Computed values

Q: What does HSE06 ΔSCF on r²SCAN+rVV10 geometries give for a Si atom (bonded to 3 H, and to O of the surface) of intact adsorbed SiH4 on hydroxyl-terminated wurtzite ZnO(0001) with bridging OH at a surface density of 5.6 nm⁻² (θ = 0.92 nm⁻²) (remark: not checked against measurements; the slab has an unscreened polarization field; at best metastable, as a reacted form is lower; a bond of the surface opens)?
A: The Si 2p3/2 XPS peak shift in binding energy, referenced to Si with 4 bonded H neighbours in SiH4 vapour is -2.75 eV.

Q: What does RPBE ΔSCF on r²SCAN+rVV10 geometries give for a Si atom (bonded to 2 H, and to 3 W of the surface) of intact adsorbed Si2H6 on clean W(110) (θ = 0.88 nm⁻²) (remark: not checked against measurements; partly dissociated, with a bond stretched by over 18%; at best metastable, as a reacted form is lower)?
A: The Si 2p3/2 binding energy shift with respect to Si bound to 3 H and another Si in gaseous Si2H6 (adsorbate-free surface's work function added) is -1.93 eV.

Q: What does RPBE ΔSCF on r²SCAN+rVV10 geometries give for a Si atom (in a molecule with no bond to the surface; bonded to N and 3 C) of intact adsorbed SiMe3(NEt2) on (0001) surface of ruthenium with every fcc hollow occupied by one hydrogen atom (θ = 0.99 nm⁻²) (remark: not checked against measurements; at best metastable, as a reacted form is lower; the hole is probably overscreened in this small cell)?
A: The core-level Si 2p3/2 binding-energy shift (relative to Si bonded to N and 3 C in gaseous SiMe3(NEt2), after adding the adsorbate-free surface's work function) is -0.67 eV.